{"compound": "Mg3ZnO4", "space_group": "No. 47", "method": "r²SCAN", "V/N [Å³ per atom]": 9.4}
{"compound": "ZrHfNbN3", "space_group": "No. 156", "method": "r²SCAN", "V/N [Å³ per atom]": 11.5}
{"compound": "Hf2N2S", "space_group": "No. 164", "system": "pressurized to 8 GPa", "method": "GGA-PBEsol", "V/N [Å³ per atom]": 13.3}
{"compound": "HfTiGe2O8", "space_group": "Cm", "method": "HSE", "V/N [Å³ per atom]": 11.5}
{"compound": "In4Al2As3Sb3", "space_group": "P3m1", "method": "GGA-PBEsol", "V/N [Å³ per atom]": 29.4}
{"compound": "Al2SbAs", "space_group": "No. 115", "system": "superlattice period 2 + 2", "method": "r²SCAN", "V/N [Å³ per atom]": 26.0}
{"compound": "W4TaN5", "space_group": "No. 187", "method": "r2SCAN-L", "V/N [Å³ per atom]": 10.5}
{"compound": "MgCuPtZn3", "space_group": "No. 38", "method": "SevenNet-l3i5 (machine-learned potential)", "V/N [Å³ per atom]": 16.0}